{"formula": "PbBi2S4", "sg": "Pnma", "xc": "r2SCAN+rVV10", "Pb 6s electron count per atom (filled states)": 1.9, "normalized first moment of the occupied Pb 6s projected density of states about the VBM [eV]": -6.87, "Pb 6p electron count per atom (filled states)": 1.5, "Bi 6s electron count per atom (filled states)": 2.0, "normalized first moment of the occupied Bi 6s projected density of states about the VBM [eV]": -9.98, "Bi 6p electron count per atom (filled states)": 2.2}
{"formula": "orthorhombic Ag2CuGeS4", "sg": "Pmn21, #31", "xc": "r2SCAN", "ρ × λ (worst axis) [×10⁻¹⁶ Ω m²]": 38.4}